Q: What does r²SCAN give for Co<sub>2</sub>Pd<sub>4</sub>Ni<sub>5</sub> (C2/m)?
A: The density of electronic states g(E) within roughly 0.4 eV on either side of the Fermi level is 0.953 states/eV per atom, the spin polarization ratio near the Fermi energy is -70.71 % and the maximum atom-resolved spin moment is 2.147 Bohr magnetons.

Q: What does LDA give for a tin-for-silicon substitution (Sn<sub>Si</sub>) (6-fold site) in Ni<sub>3</sub>Si<sub>4</sub> (R-3m) (1 in 16) (remark: doubtful: it includes the strain energy of another functional's geometry)?
A: The substitutional energy is 0.65 eV.

Task: estimate the LDA result for the (100) surface plane of Ca<sub>4</sub>Zn<sub>3</sub>In (I4/mmm) (5.2 Å film).
Answer: density of electronic states g(E) within roughly 0.2 eV on either side of the Fermi level 0.713 states/eV per atom

Q: What does r²SCAN give for the (112̄0) facet of Zr₄InSiC₂ (P6̄m2) (5.0 Å thick film)?
A: The ⟨d<sub>NN</sub>⟩ is 2.336 Å, the slab thickness d between the centres of the outermost atoms is 3.257 Å and the minimum interatomic distance is 2.143 Å.

Q: What does r²SCAN give for a film, in (001) orientation, of Pd<sub>6</sub>NiAl<sub>2</sub> (about 12 Å thick ({110} on the underlying tetragonal axes))?
A: The WF is 4.83 eV.

Q: What does r²SCAN give for GdPd<sub>2</sub>Ga<sub>2</sub>Si (Cmmm)?
A: The density of electronic states g(E) within roughly 0.4 eV on either side of the Fermi level is 0.278 states/eV per atom, the spin polarization ratio near the Fermi energy is -3.16 %, the arithmetic mean of the Voigt and Reuss shear moduli is 63.12 GPa, the VRH Young's modulus is 163.0 GPa, the highest Γ-point phonon frequency of the simulation cell is 333.7 1/cm and the maximum atom-resolved spin moment is 7.108 Bohr magnetons.

Q: What does SevenNet-0 (machine-learned potential) give for a neutral tungsten-site vacancy (V<sub>W</sub>) (site 4 of 4) in ordered W<sub>0.875</sub>Mo<sub>0.125</sub>N (P2) (32-atom cell, from the pure elements)?
A: The ΔE<sub>f</sub> is -0.33 eV.

Q: What does r²SCAN give for Sr<sub>6</sub>SeTe<sub>5</sub> (C2/m) (remark: doubtful)?
A: The m<sub>e</sub>* is 0.36 m0.

Task: estimate the r2SCAN+SOC result for tetragonal GdNbO<sub>4</sub>.
Answer: net spin moment 1.16 Bohr magnetons per atom

Q: What does HSE06 give for a neutral Ti vacancy in Ti2PdN (P63/mmc) (32-atom cell)?
A: The density of electronic states g(E) within roughly 0.4 eV on either side of the Fermi level is 0.542 states/eV per atom.

Task: estimate the r²SCAN result for a tungsten-for-tantalum substitution (W<sub>Ta</sub>) in Ta<sub>2</sub>VRh (P4<sub>2</sub>/mmc) (1 in 16).
Answer: density of electronic states g(E) within roughly 0.4 eV on either side of the Fermi level 0.848 states/eV per atom

Task: estimate the BEEF-vdW result for the (010) surface of NiYb (Pnma) (11.7 Å film).
Answer: WF 3.35 eV